Calculated properties

- gas-phase ion-pair formation e⁻ + As(OH)(OiPr)2 → As(OH)(OiPr)⁻ + OiPr⁺ (rearranged) + e⁻: B2GP-PLYP-D3(BJ)//ωB97X-D3(BJ) (remark: not checked against measurements) 0 K thermochemical threshold energy 8.25 eV
- Co(CO)3(NO) adsorbed on bare monoclinic ZrO2(-111), coverage 0.75 per nm², intact: r2SCAN+rVV10 (remark: not checked against measurements) adsorption energy (negative if bound) -1.39 eV
- gallium zinc oxide (amorphous, 5 Ga per 1 Zn), Ga atom (with a share of the trapped electrons; neighbours O at 1.90, 1.96 and 1.99 Å; nearest metal Zn at 2.60 Å; 1.54 Å from the defect) at an O vacancy (charge 0; the missing O was bonded to 1 Ga and 2 Zn; nearest metals Ga at 1.5 Å, Zn at 1.6 Å, Zn at 2.5 Å, Ga at 3.2 Å and Ga at 3.5 Å): LAK on r2SCAN geometries (remark: such values missed their lab check; a learned potential made the glass) C_Q(⁷¹Ga) -27.8 MHz, asymmetry parameter of the nuclear quadrupole interaction 0.05
- gaseous AsOI, name: iodooxoarsenic: G0W0@ωB97X-D3(BJ)//ωB97X-D3(BJ) electron binding energy of occupied level 1, numbered downward from the highest with degenerate levels taken together 10.1 eV, electron binding energy of occupied level 2, numbered downward from the highest with degenerate levels taken together 10.1 eV, electron binding energy of occupied level 3, numbered downward from the highest with degenerate levels taken together 10.3 eV, electron binding energy of occupied level 4, numbered downward from the highest with degenerate levels taken together 12.9 eV, electron binding energy of occupied level 5, numbered downward from the highest with degenerate levels taken together 13.5 eV, electron binding energy of occupied level 6, numbered downward from the highest with degenerate levels taken together 18.4 eV
- antiferrodistortive TiSrO3, Ru_Ti, net spin 2 μB at charge +2 and 3 μB at charge +1: HISS (remark: the carrier changes its orbital on the way; depends on the cell's size; may include a distortion of the host itself; such barriers missed their lab check, and real ones can be far lower) classical electron-capture energy barrier from the crossing of the configuration-coordinate curves, initial charge +2 1.88 eV, Marcus barrier for conduction-band electron capture by the +2 charge state 2.08 eV, classical barrier for hole capture at charge state +1 (configuration-coordinate diagram) 0.06 eV, nonradiative hole capture barrier in the Marcus approximation, charge state +1 before capture 0.06 eV
- Si0.5Ge0.5(100) slab with one Si-bound OH and one Ge-bound H per dimer, alternating between the two sides of the row, Cl atom (bonded to Si of the surface) of reacted ClF3 (split into Cl (on Si) and 3 × F (on Si)), coverage 0.82 per nm²: r2SCAN ΔSCF on r2SCAN+rVV10 geometries (remark: not checked against measurements; one random arrangement of the alloy; other products may be lower) ΔBE(Cl 2p3/2) vs. gas-phase ClF3 (reference Cl bonded to 3 F) -8.38 eV, initial-state term of ΔEB(Cl 2p3/2) relative to Cl attached to 3 F in ClF3 gas -6.22 eV, Cl 2p3/2 core-level shift minus its initial-state part, relative to Cl bonded to 3 F in gas-phase ClF3 -2.16 eV
- a-In2O3, O atom (bonded to 3 In; 3.30 Å from the defect) at an O vacancy holding one H (charge +1; as H on metal; the missing O was bonded to 4 In; nearest metals In at 2.3 Å, In at 2.4 Å, In at 2.5 Å, In at 2.6 Å and In at 3.5 Å): r2SCAN meta-GGA (remark: such values missed their lab check; a learned potential made the glass) ¹⁷O NMR quadrupolar coupling parameter C_Q 5.39 MHz, asymmetry parameter of the nuclear quadrupole interaction 0.70
- orthorhombic (Pca2_1) Hf0.5Zr0.5O2(001) ferroelectric capacitor with Mo(110) electrodes at zero bias, 8 cation planes thick, ordered alloy, bcc Mo strained to fit the film, abrupt single-domain model, polarization counted from cubic fluorite, with Ti in place of the metal of the electrode's first plane at its top interface, polarized toward the top interface: RPBE on r2SCAN+rVV10 geometries (remark: the same calculation in HSE06 missed its lab check; a band edge is near the Fermi level in r2SCAN+rVV10, so carriers may spill into the film; electrons in the film probably pin an interface's barrier) φBn at the interface where P points from the electrode into the film 1.29 eV, electron barrier height for polarization directed toward the interface 0.27 eV, hole barrier height for polarization directed away from the interface 2.84 eV, hole injection barrier at the electrode to which the polarization points 3.86 eV
- I abstraction from CH3CH2I* to give C2H5* and I* on Ru(0001) bearing 1.3 PhEt per nm², 1.59 nm² cell, PhEt: ethylbenzene: RPBE//rev-vdW-DF2 ETS − EIS, with the adsorbed reactant as initial state 0.44 eV, activation energy of the reverse reaction from the separately adsorbed products 1.68 eV
- silicon (111) surface terminated with one CH3 group per outermost atom, band of the antisymmetric deformation of CH3 bonded to Si (18 modes per cell), 1.2 nm² cell: rev-vdW-DF2 (remark: not checked against measurements) IIR per cell (E ⊥ surface) 0.0 km/mol
- V_Si defect near SiO2-covered Si(001) (model 3), 4.9 Å into the Si from interface 1, at a site bonded to 4 Si: HISS (remark: one site in one model; one charge is only metastable; the same calculation in HSE06 missed its lab check) ε(+2/+1) − E_VBM, Si -0.19 eV
- MgO (Fm-3m), Pt on Mg's site, net spin 1 μB at charge -1 and 0 μB at charge -2: r2SCAN meta-GGA (remark: one vibration describes it poorly; such values missed their lab check) Huang–Rhys factor S for relaxation in charge state -1 from the geometry of charge state -2 120, effective vibrational quantum ħΩ at charge -1 along the generalized coordinate Q between charge states -1 and -2 16 meV, Huang–Rhys factor S for relaxation in charge state -2 from the geometry of charge state -1 88, effective vibrational quantum ħΩ at charge -2 along the generalized coordinate Q between charge states -1 and -2 18 meV, PL band width W(0 K) for hole capture by the -2 state 0.51 eV
- OH-terminated m-HfO2(-111) (terminal OH: 2.3 nm⁻², bridging OH: 2.3 nm⁻²), Ge atom (in Cl3Ge; bonded to 3 Cl, and to 3 O of the surface) of reacted GeCl4 (split into Cl3Ge (on Hf and O) and Cl (on Hf)), coverage 0.76 per nm²: r2SCAN ΔSCF on r2SCAN+rVV10 geometries (remark: its lab check passed, but had no case like this; a 3p hole stands in for the 3d one; other products may be lower) Ge 3d5/2 BE (vs. E_vac of the adsorbate-free surface, one-point calibration to experiment) 36.81 eV
- hydroxylated α-Al2O3 (0001) facet with bridge-bonded OH at a surface concentration of 15.3/nm², reacted TaBr5 (turned into Br5HOTa (with OH from the slab, with no bond to the surface)), coverage 0.73 per nm²: r2SCAN on r2SCAN+rVV10 geometries (remark: other products may be lower) ΔE_vac relative to the adsorbate-free surface 1.91 eV
- clean RuAl(110) surface with an adsorbed Mn_4 cluster, unreacted with the surface: DFT (PBEsol) (remark: the same calculation in r2SCAN+rVV10 missed its lab check; a larger cell may hold a lower, longer shape) ΔE(upright or heaped − flat-lying) 1.81 eV
- rutile TiO2 (P4_2/mnm), V_O, net spin 1 μB at charge +1 and 2 μB at charge 0: DD-r2SCAN (remark: depends on the cell's size; such values missed their lab check) vertical optical ionization energy, electron to the conduction band, initial charge state 0 1.11 eV